According to DFT (PBEsol), ScCuOSe (space group #166) has a minimum optical phonon frequency ω_min at the Γ point (imaginary modes negative) of 99.59 cm-1.
According to SevenNet-l3i5 (machine-learned potential), Cu2CdTiSeS3 (space group P1) has a minimum optical phonon frequency ω_min at the Γ point (imaginary modes negative) of 48.36 cm-1.
At the PET-OMat-S (machine-learned potential) level, Re3Ge (space group #139) shows a minimum optical phonon frequency ω_min at the Γ point (imaginary modes negative) of -76.45 cm-1.
According to PET-MAD-S 1.6 (machine-learned potential), Sn3Mg2SeTe4 (space group #160) has a minimum optical phonon frequency ω_min at the Γ point (imaginary modes negative) of 33.78 cm-1.
According to DFT (PBEsol), LiAgSi2 (space group #187) has a minimum optical phonon frequency ω_min at the Γ point (imaginary modes negative) of 73.77 cm-1.
At the PET-OMat-S (machine-learned potential) level, CoPdAs (space group #216) shows a minimum optical phonon frequency ω_min at the Γ point (imaginary modes negative) of 183.8 cm-1.
At the PET-OMat-S (machine-learned potential) level, Fe3CoNi8 (space group Cmmm) shows a minimum optical phonon frequency ω_min at the Γ point (imaginary modes negative) of 104.0 cm-1.
At the MACE-MPA-0+D3(BJ) (machine-learned potential) level, Sr2LuFeO6 (space group #225) shows a minimum optical phonon frequency ω_min at the Γ point (imaginary modes negative) of -123.0 cm-1.
According to PET-OMat-S (machine-learned potential), ZrHfCu (space group #107) has a minimum optical phonon frequency ω_min at the Γ point (imaginary modes negative) of 126.0 cm-1.
At the MACE-MPA-0 (machine-learned potential) level, Ti3Ga7 (space group #12) shows a minimum optical phonon frequency ω_min at the Γ point (imaginary modes negative) of 88.32 cm-1.
At the rVV10 level, C24H15F6O8PSe8 (space group P-1) shows a minimum optical phonon frequency ω_min at the Γ point (imaginary modes negative) of -973.9 cm-1.
According to PET-OMat-S (machine-learned potential), RuCo4NiTi2 (space group #166) has a minimum optical phonon frequency ω_min at the Γ point (imaginary modes negative) of 95.19 cm-1.
According to r2SCAN meta-GGA, Co4Ga (space group #87) (remark: doubtful) has a minimum optical phonon frequency ω_min at the Γ point (imaginary modes negative) of 183.1 cm-1.
According to DFT (PBEsol), Ni2AuIn (space group #123) has a minimum optical phonon frequency ω_min at the Γ point (imaginary modes negative) of 101.5 cm-1.
At the HSE06 hybrid DFT level, Ni4BPb (space group #123) shows a minimum optical phonon frequency ω_min at the Γ point (imaginary modes negative) of 62.23 cm-1.
At the MACE-MPA-0 (machine-learned potential) level, Mo3RuCN (space group Imm2) shows a minimum optical phonon frequency ω_min at the Γ point (imaginary modes negative) of 67.01 cm-1.
At the PET-OMAD-S (machine-learned potential) level, CoPO (space group P213) shows a minimum optical phonon frequency ω_min at the Γ point (imaginary modes negative) of 190.8 cm-1.
At the PET-OMat-S (machine-learned potential) level, Co5Mn3 (space group Pmm2) shows a minimum optical phonon frequency ω_min at the Γ point (imaginary modes negative) of 111.5 cm-1.
According to DFT (PBEsol), Ca2Pt6Si (space group #12) has a minimum optical phonon frequency ω_min at the Γ point (imaginary modes negative) of 66.51 cm-1.
At the r2SCAN meta-GGA level, Cs2NpCl6 (space group Fm-3m) (remark: doubtful) shows a minimum optical phonon frequency ω_min at the Γ point (imaginary modes negative) of -277.9 cm-1.
According to vdW-DF3-opt2, AlB2 (space group #191) has a minimum optical phonon frequency ω_min at the Γ point (imaginary modes negative) of 281.7 cm-1.
At the SevenNet-0+D3(BJ) (machine-learned potential) level, GeZrF6 (space group #67) shows a minimum optical phonon frequency ω_min at the Γ point (imaginary modes negative) of -95.00 cm-1.
According to PET-OMat-S+D3(BJ) (machine-learned potential), Bi3SbSTe5 (space group R3m) has a minimum optical phonon frequency ω_min at the Γ point (imaginary modes negative) of 17.49 cm-1.
According to PET-OMat-S (machine-learned potential), La2ScAlSe6 (space group #225) has a minimum optical phonon frequency ω_min at the Γ point (imaginary modes negative) of -110.1 cm-1.